We ran r2SCAN on r2SCAN+rVV10 geometries on a surface Ta atom (bonded to 5 N, and to O of the adsorbate; 0.6 Å below the adsorbate-free surface's top heavy atom; one of 2 alike) beside intact adsorbed HCOOH on clean cubic TaN(100) in a distorted geometry (at a coverage of 0.65/nm²) (remark: the thin slab distorts; the surface is metastable, as it has a lower form; at best metastable, as a reacted form is lower) and found that its ground-state QTAIM charge of Ta is 1.78 e, its net Bader charge of the core-ionized tantalum atom, core-hole charge included is 1.28 e and its range of initial-state Ta 4f7/2 core-level shifts among like atoms (max − min) is 0.07 eV.
We ran r2SCAN on a Ta atom (bonded to 2 O at 2.01 to 2.05 Å and 5 N at 2.22 to 2.26 Å; in the electrode's outer plane) in a stack of amorphous HfO2 sandwiched between TaN(001) electrodes with 4.8 additional O atoms/nm² (remark: one small model of the interface; the stack has a lower, rebuilt form) and found that its ground-state QTAIM charge of Ta is 2.61 e.